Simulation summary

half-Heusler DyPtBi (110), d_slab = 4.7 Å / PBEsol / computed energy gap: 0.00 eV
SnGeO4, (010) slab, ca. 7 Å thick, in the ordered crystal's own setting / PBE / electron affinity: 6.32 eV